BaY2O4 (barium yttrium oxide) (Fd-3m) | PET-OMat-S (machine-learned potential) | average volume per atom: 18 A^3/atom
HfRhCuSi2 (I-4m2) | r2SCAN meta-GGA | average volume per atom: 15 A^3/atom
MgBePb2As4 (I-4) | r2SCAN meta-GGA | average volume per atom: 26 A^3/atom
TiAgBr6 (P-1) | GGA-PBEsol | average volume per atom: 30 A^3/atom
BaCaZnAs2 (Cmc21) | MACE-MPA-0+D3(BJ) (machine-learned potential) | average volume per atom: 26 A^3/atom
TaMo5 (P2/m), uniaxially strained by +2% along [100] | GGA-PBEsol (remark: doubtful: it relaxed to a cell whose proportions differ from the given one's by over 8%) | average volume per atom: 16 A^3/atom
In3BPSb3 (R3m) | AM05 | average volume per atom: 29 A^3/atom
InSnSe3 (P-31m) | r²SCAN+D3(BJ) | average volume per atom: 28 A^3/atom
CH4 (methane) (C2/c) | r²SCAN+D3(BJ) | average volume per atom: 9 A^3/atom
YScSn (P4/nmm) | vdW-DF-cx | average volume per atom: 26 A^3/atom
BaSrAl4O8 (P-31m) | r2SCAN meta-GGA | average volume per atom: 14 A^3/atom
Rb2InLaS4 (P2/m) | GGA-PBEsol | average volume per atom: 27 A^3/atom